Calculated properties

compound  symmetry  functional  remark  energy of mixing from Sr2AlNbO6 and Ca2AlNbO6 in the Fm-3m structure [meV/atom]
SrCaAlNbO6  F-43m  vdW-DF-cx  doubtful: the cell and its end members may not have kept one structure  3.102